Calculated properties

| crystal | symmetry | system | method | remark | result |
|---|---|---|---|---|---|
| ZrMo₂ Laves phase | - | - | DFT (PBEsol) | - | average DOS within approximately ±0.2 eV of the Fermi level 0.545 states/eV per atom; direction-averaged ωp 5.109 eV; direction-averaged ρλ 11.50 10⁻¹⁶ Ω m² |
| tetragonal ordered W₀.₂₅Mo₀.₇₅ | No. 123 | - | DFT-LDA | doubtful | average DOS within approximately ±0.2 eV of the Fermi level 0.522 states/eV per atom |
| CsCl-type ZrRu | - | - | MS2 | - | average DOS within approximately ±0.2 eV of the Fermi level 0.259 states/eV per atom; ⟨vF⟩ 7.936 10⁵ m/s |
| TiC | Fm-3m | on the lattice of ZrC | DFT (PBE) | - | average DOS within approximately ±0.2 eV of the Fermi level 0.184 states/eV per atom; ⟨vF⟩ 5.230 10⁵ m/s |
| WNbC2 | P-6m2 | - | DFT (PBE) | - | average DOS within approximately ±0.2 eV of the Fermi level 0.506 states/eV per atom; ⟨vF⟩ 3.708 10⁵ m/s |
| AlB2-type yttrium diboride | - | -1.5% biaxial strain in the (10-10) plane | DFT (PBE) | - | average DOS within approximately ±0.2 eV of the Fermi level 0.317 states/eV per atom; ⟨vF⟩ 5.993 10⁵ m/s |
| delta-TiH2 | Fm-3m | at 4.5 GPa | DFT (PBEsol) | - | average DOS within approximately ±0.2 eV of the Fermi level 0.548 states/eV per atom; ⟨vF⟩ 1.980 10⁵ m/s; elastic tensor component C11 139.3 GPa; elastic tensor component C12 183.5 GPa; elastic tensor component C44 -17.40 GPa |
| beta-brass (CuZn) | No. 221 | -1% biaxial strain in the (111) plane | DFT (PBEsol) | - | average DOS within approximately ±0.2 eV of the Fermi level 0.242 states/eV per atom; ⟨vF⟩ 13.41 10⁵ m/s; direction-averaged ωp 9.775 eV; basal-plane Drude plasma energy ħω_p 9.789 eV; c-axis unscreened plasma energy 9.746 eV; direction-averaged ρλ 7.001 10⁻¹⁶ Ω m² |